Simulation summary

Task: estimate the DD-PBE0 result for one added water molecule (whole or as two hydroxyls) in amorphous In-Zn oxide (In:Zn = 1:2) (remark: a learned potential made the glass; not checked against measurements, and a related check on crystals missed).
Answer: standard deviation over sites beside voids of the energy as two hydroxyls less that as the whole molecule 0.41 eV

Q: What does r²SCAN give for an O atom (bonded to 1 In and 2 Zn; to 1 In and 3 Zn without the defect; 3.70 Å from the defect) at an O vacancy (charge 0; the missing O was bonded to 1 Ga and 2 Zn; nearest metals Zn at 1.6 Å, Ga at 1.7 Å, Zn at 1.8 Å, Zn at 2.7 Å and Zn at 3.3 Å) in InGaZnO4 with an amorphous structure (remark: such values missed their lab check; a learned potential made the glass)?
A: The quadrupole coupling C_Q of ¹⁷O is 4.74 MHz and the field-gradient asymmetry η is 0.65.

Q: What does PBEsol + Boltzmann transport give for ZrGa2-type Al2Ti (with the a axis shorter than b) (remark: the same calculation in r2SCAN missed its lab check)?
A: The electron mean free path at 295 K, as ρλ over the phonon-limited resistivity (along a) is 10.6 nm, the electron mean free path at 295 K, as ρλ over the phonon-limited resistivity (along b) is 10.5 nm, the electron mean free path at 295 K, as ρλ over the phonon-limited resistivity (along c) is 10.1 nm, the current-weighted electron mean free path at 295 K (along a) is 11.4 nm, the current-weighted electron mean free path at 295 K (along b) is 11.3 nm and the current-weighted electron mean free path at 295 K (along c) is 11.0 nm.

Q: What does ωB97M-V//r²SCAN+rVV10 give for the reaction C6H5S* + H* → PhSH at a full inhibitor layer of benzenethiol (bound by PhSH + OH* → C6H5S* + H2O; 2.7 per nm²) on amorphous Al2O3 with 7.2×10¹⁴ OH/cm² (1.11 nm² cell) (remark: r2SCAN+rVV10 missed its lab check on layers' densities and losses; one patch of a glass that a learned potential made; the reference surface relaxed to a lower form; the slab has a lower form)?
A: The activation barrier is 0.44 eV and the reaction energy (to the adsorbed products) is -0.15 eV.

Task: estimate the B2GP-PLYP-D3(BJ)//ωB97X-D3(BJ) result for gaseous RuFCl2⁺ (triplet, cation of: dichlorofluororuthenium) (remark: the singlet is spin-contaminated, so the true gap is probably about twice this; a ground state's spin is unsure).
Answer: electronic energy of the singlet relative to the triplet 0.36 eV

Task: estimate the ωB97M-V//PBE0-D3(BJ) result for the gas-phase reaction VEt4 + H2O → VEt3(OH) + C2H6 (remark: not checked against measurements).
Answer: reaction enthalpy at 298 K -157.1 kJ/mol, Gibbs energy of reaction at 298 K and 1 bar -159 kJ/mol, Gibbs energy of reaction at 500 K and 1 bar -161 kJ/mol and Gibbs energy of reaction at 700 K and 1 bar -164 kJ/mol

Q: What does r²SCAN+rVV10 give for the removal of one surface atom as NH3(g) on HF-adsorbed β-Si3N4(0001) (4.0 HF per nm², starting termination 6.0 F and 6.0 NH per nm²) (1.50 nm² cell) (remark: not checked against measurements; a rebuilt layer, which a real surface needn't reach; an upper bound)?
A: The removal energy (at the easiest site found, with any ligands taken from the surface) is 1.15 eV.

Q: What does PBEsol ΔSCF on HSE06 geometries give for an Al atom (bonded to 5 O at 1.76 to 1.90 Å; 4.4 Å from the defect's centre; 0.3 Å into the amorphous Al2O3 from the interface) at interstitial H (charge +1; 1.6 Å into the amorphous Al2O3 from the interface) in a stack of amorphous ZrO2 film on amorphous Al2O3 (remark: atoms' shifts narrowly missed their lab check; one small model of the interface; the frozen core made Al's shifts 12% off in test molecules)?
A: The core-level Al 2p binding-energy shift (relative to the mean line inside the amorphous Al2O3 without the defect) is -0.51 eV, the initial-state part of the Al 2p shift (relative to the mean line inside the amorphous Al2O3 without the defect) is -0.12 eV and the final-state (screening) part of the Al 2p shift (relative to the mean line inside the amorphous Al2O3 without the defect) is -0.39 eV.

Task: estimate the rev-vdW-DF2 result for atomic Ta adlayer on Si-terminated TaSi2(10-12) (1.53 nm² cell) (remark: the surface itself rearranges; may be far too high, as forms that rebuild the surface were set aside).
Answer: work function (17.0 per nm²) 4.29 eV, mean Bader charge per adsorbate (17.0 per nm²) 0.27 e, work function (17.7 per nm²) 4.36 eV and mean Bader charge per adsorbate (17.7 per nm²) 0.24 e

Q: What does HSE give for N on Si's site next to Pt on Si's site in diamond cubic Si (Fd-3m) (charge 0, spin 1/2, about C1 symmetry, nucleus: Si with 3 Si at 2.35 to 2.36 Å and 1 Pt at 2.37 Å, 2.37 Å from the atom with the most spin) (remark: this charge is never the stable one)?
A: The net spin on the atom (in its Voronoi cell) is 0.187 electrons, the net s spin on the atom (in its PAW sphere) is 0.017 electrons and the net p spin on the atom (in its PAW sphere) is 0.063 electrons.

Q: What does r²SCAN give for the 84 O atoms in a-Ga-Zn-O (cation ratio Ga:Zn = 1:2) (defect-free, quenched sample 2) (remark: such values missed their lab check; a learned potential made the glass)?
A: The mean size of the quadrupole coupling C_Q of ¹⁷O (over all) is 3.68 MHz, the mean size of the quadrupole coupling C_Q of ¹⁷O (over the 39 bonded to 3 metals) is 4.83 MHz and the mean size of the quadrupole coupling C_Q of ¹⁷O (over the 44 bonded to 4 metals) is 2.63 MHz.

Q: What does r²SCAN give for N on O's site next to Sb on Sn's site in rutile SnO2 (P42/mnm) (charge 0) (remark: such values missed their lab check, which had only other elements)?
A: The initial-state Sn 3d binding-energy shift from the perfect crystal (one atom 2.5 Å from the defect's centre) is -0.22 eV, the initial-state Sn 3d binding-energy shift from the perfect crystal (one atom 2.8 Å from the defect's centre) is -0.29 eV and the initial-state Sn 3d binding-energy shift from the perfect crystal (one atom 4.1 Å from the defect's centre) is 0.21 eV.

Task: estimate the transition-state theory on optB88-vdW//r²SCAN+rVV10 (no better than guessing on published processes) result for the initial uptake of pentakis(dimethylamido)tantalum after the inhibitor butanethiol (100 Pa; a layer with a one-molecule gap in each cell wherever it stays) on bare Cu(111) versus methylated amorphous SiO2 (a model of SiOCH), with 2.8 Si-CH3 and 1.4 OH per nm² (precursor at 10 Pa) (remark: r2SCAN+rVV10 missed its lab check on sticking probabilities; first steps on ideal surfaces, not a film's selectivity; one patch of a glass that a learned potential made; the limits are for a further step that takes 1 s or no time; the slab may have a lower form; this approach missed its lab check on selectivity; uptake on Cu(111) is rough).
Answer: lower limit of log10 of the uptake rate on Cu(111) over that on SiOCH (150 °C) -32.5, lower limit of log10 of the uptake rate on Cu(111) over that on SiOCH (250 °C) -27.4, upper limit of log10 of the uptake rate on Cu(111) over that on SiOCH (150 °C) -24.1 and upper limit of log10 of the uptake rate on Cu(111) over that on SiOCH (250 °C) -20.6

Task: estimate the LDA on r²SCAN+rVV10 geometries result for a free-standing (100) film of 8 cation layers cut from tetragonal (P42/nmc) HfO2 (indexed on a 3.6 × 3.6 × 5.2 Å cell, 2×1 cell, bare) (remark: not checked against measurements; the film left that phase as it relaxed, and what it became depends on the search).
Answer: excess energy per surface area (mean of both faces, relative to the crystal) 1.493 J/m², energy relative to the bulk monoclinic (P21/c) phase 543.0 meV per cation and magnitude of the difference between its faces' vacuum levels 0.00 eV

Q: What does r²SCAN give for a Ge dangling bond (backed by two Si and one Ge) near the interface of SiO2 on relaxed Si0.5Ge0.5(001) (0.9 Å into the Si0.5Ge0.5 from interface 1) (remark: one site in one model; shallow levels aren't counted)?
A: The stable charge with the Fermi level at the VBM of Si0.5Ge0.5 is 0.00 e and the stable charge with the Fermi level at the CBM of Si0.5Ge0.5 is -1 e.

Q: What does r²SCAN+rVV10 give for the reaction RuO3(OH)* + H2 → (RuO3(OH)·H2)* (with its H-H bond parted) on AlN(0001), with NH2 on three in four of the top Al atoms and NH3 on the rest, carrying the product of N-H* + RuO4 → N-RuO3(OH)* (1.00 nm² cell) (remark: not checked against measurements; a structure isn't fully relaxed; the polar slab has an unscreened field; the reference surface relaxed to a lower form; the surface rearranged as it relaxed)?
A: The reaction energy (from the separated reactants to the adsorbed products, with the surface annealed) is -2.51 eV.

Q: What does ωB97M-V//r²SCAN+rVV10 give for ZnMe2 adsorbed on α-quartz SiO2(0001) with 9.7 geminal silanols per nm² (coverage 0.70 per nm², intact) (remark: the same calculation in r2SCAN+rVV10 missed its lab check)?
A: The adsorption energy (negative if bound) is -0.43 eV.

Q: What does ωB97M-V/SMD//B3LYP-D4 give for the aqueous cleavage of the Si-O bond of Si(OSi(OH)3)2F-OSi(OH)3 (a cluster model of SiO2) by OH⁻ (3 further explicit waters, etchant at 1 mol/L, associative path) (remark: this method missed its lab check)?
A: The electronic energy of the reactant complex relative to the separated reactants is -135.0 kJ/mol, the electronic energy of the first transition state relative to the separated reactants (Si-O forms and H transfer) is -80.1 kJ/mol, the electronic energy of the intermediate relative to the separated reactants (adduct) is -129.0 kJ/mol, the electronic energy of the second transition state relative to the separated reactants (Si-O breaks) is -104.2 kJ/mol and the electronic energy of the product complex relative to the separated reactants is -129.7 kJ/mol.

Task: estimate the r²SCAN+rVV10 result for P42/nmc tetragonal ZrO2, Ca on 3.12% of cation sites, compensating O vacancies on 1.56% of O sites (clamped to the polar phase's (001) plane at -2% biaxial strain, in its own lowest orientation, one quasi-random Zr31CaO63 cell) (remark: this method missed its lab check).
Answer: energy relative to the polar Pca21 film 5.3 meV per formula unit

Task: estimate the harmonic transition-state theory on r²SCAN+rVV10//rev-vdW-DF2 result for the reaction acac* → CH3CCHC(CH3)O* + O* on Al/Co-terminated CoAl(110) (acac: acetylacetonate) (remark: the same calculation in rev-vdW-DF2 missed its lab check on barriers; the slab's lower magnetic state isn't used).
Answer: log10 of the forward rate constant in s⁻¹ (200 °C) 6.7, log10 of the forward rate constant in s⁻¹ (300 °C) 7.8, log10 of the forward rate constant in s⁻¹ (400 °C) 8.6 and log10 of the backward rate constant in s⁻¹ (300 °C, per site at unit coverages) 4.1

Q: What does HSE give for nitrogen incorporated in place of oxygen in an amorphous Ga-Zn-O network (Ga-to-Zn ratio of 1 to 5) (at an O site originally bonded to Zn at 1.93 Å, Zn at 1.95 Å, Zn at 1.95 Å, Zn at 2.02 Å, Fermi level at the conduction band minimum, against ½N2 and ½O2) (remark: a learned potential made the glass; not checked against measurements, and a related check on crystals missed; one site in one model)?
A: The formation energy (charge +1) is 6.24 eV and the formation energy (charge -1) is 3.58 eV.

Q: What does LC-ωPBE-D3(BJ)/SMD//B3LYP-D4 give for the aqueous B(OH)2-OB(OH)2 + HF + H3O⁺ reaction (B–O cleavage, B2O3 cluster model) (3 further explicit waters, etchant at 1 mol/L, its parts already together, associative path) (remark: this method missed its lab check; the change with temperature is unreliable)?
A: The log10 of the Eyring rate per bond in s⁻¹ (80 °C, 1 mol/L of preassociated etchant) is 3.1.

Q: What does HSE06 on r²SCAN geometries give for an O atom (bonded to 1 In and 3 Zn; 2.68 Å from the defect) at interstitial H (charge -1; as a hydroxyl; nearest metals Zn at 2.4 Å, Zn at 2.6 Å, In at 2.7 Å, In at 2.7 Å and Zn at 2.8 Å) in amorphous 2:1:3 indium-gallium-zinc oxide (remark: such values missed their lab check; a learned potential made the glass; it may ionize in a larger cell; metals trap two of the electrons, and in HSE06 such forms are almost never as stable as charge +1; includes a lasting rearrangement of the glass)?
A: The quadrupole coupling C_Q of ¹⁷O is 3.31 MHz.

Task: estimate the r²SCAN result for an O atom (bonded to 1 In, 1 Ga and 1 Zn; 3.51 Å from the defect) at interstitial H (charge -1; as H on metal; nearest metals In at 1.8 Å, In at 2.1 Å, Ga at 3.3 Å, Zn at 3.4 Å and In at 3.6 Å) in amorphous 2:2:1 indium-gallium-zinc oxide (remark: not checked against measurements; a learned potential made the glass; usually not the lowest form at this charge; without the cell's charged background, about 0.2 eV higher per unit of positive charge; with the core hole its sign may differ).
Answer: initial-state O 1s binding-energy shift (relative to its element's mean in the defect-free film) -0.51 eV and initial-state O 1s binding-energy shift (relative to the same atom without the defect) -0.06 eV

Task: estimate the ωB97X-D3(BJ) result for gaseous TaF(NH2)⁻ (triplet, anion of: amidofluorotantalum) (remark: a ground state's spin is unsure).
Answer: Hirshfeld charge on the Ta atom -0.36 e, Hirshfeld charge on the F atom -0.33 e, Hirshfeld charge on the amido ligand -0.31 e, Hirshfeld spin population on the Ta atom 2.00, Hirshfeld spin population on the F atom 0.00 and Hirshfeld spin population on the amido ligand 0.00

Q: What does r²SCAN give for a Ga atom (bonded to 4 O; 3.57 Å from the defect) at an O vacancy (charge +2; the missing O was bonded to 1 Ga and 2 Zn; nearest metals Zn at 2.0 Å, Ga at 2.1 Å, Zn at 2.3 Å, In at 3.5 Å and Ga at 3.6 Å) in amorphous 4:2:3 indium-gallium-zinc oxide (remark: such values missed their lab check; a learned potential made the glass)?
A: The quadrupole coupling C_Q of ⁷¹Ga is 19.3 MHz and the field-gradient asymmetry η is 0.77.

Q: What does r²SCAN+rVV10 give for beryllium-doped cubic rocksalt AlN (12.5% of cation sites) with a compensating nitrogen deficiency of 4.17% of the N sites (stress-free, one quasi-random Al42Be6N46 cell)?
A: The mean Bader charge of Al is 2.54 e, the mean Bader charge of Be is 1.74 e and the mean Bader charge of N is -2.54 e.

Task: estimate the r²SCAN ΔSCF result for Ta on Ge's site in rutile GeO2 (P42/mnm) (charge +1, atom: O with 2 Ge at 1.89 Å and 1 Ta at 1.97 Å, 2.0 Å from the defect) (remark: such values missed their lab check).
Answer: core-level O 1s binding-energy shift (relative to the perfect crystal) 0.55 eV, initial-state part of the O 1s shift (relative to the perfect crystal) 0.63 eV and final-state (screening) part of the O 1s shift (relative to the perfect crystal) -0.08 eV

Task: estimate the ωB97M-V//ωB97X-D3(BJ) result for the gas-phase ion-pair formation e⁻ + Ta(tBu)F4 → Ta(tBu)F3⁺ (rearranged) + F⁻ + e⁻ (remark: not checked against measurements).
Answer: thermochemical threshold energy at 0 K 9.25 eV

Task: estimate the DFT-LDA result for cation–anion codoped Pca2₁ ZrO2 (Sc on 12.5% of cation sites, F on 6.25% of anion sites) (stress-free, one quasi-random Zr28Sc4O60F4 cell, uniform polarization reversal with the polar and spacer layers swapping roles) (remark: the same calculation in r2SCAN+rVV10 missed its lab check; real films switch at far lower fields).
Answer: intrinsic coercive field from the path's steepest slope (forward) 11.9 MV/cm and intrinsic coercive field from the path's steepest slope (backward) 6.0 MV/cm

Task: estimate the ωB97M(2)//PBE0-D3(BJ) result for the gas-phase reaction Zr(NMe2)3(OSiH3) → Zr(NMe2)3 + OSiH3 (remark: not checked against measurements).
Answer: bond dissociation enthalpy at 298 K 570.3 kJ/mol

Task: estimate the scalar-relativistic r²SCAN result for the Ca + Cu system (two neutral atoms in free space) (lowest electronic state found, spin-unrestricted).
Answer: expectation value of S² (1.8 Å apart) 0.76, expectation value of S² (2 Å apart) 0.76 and expectation value of S² (2.2 Å apart) 0.76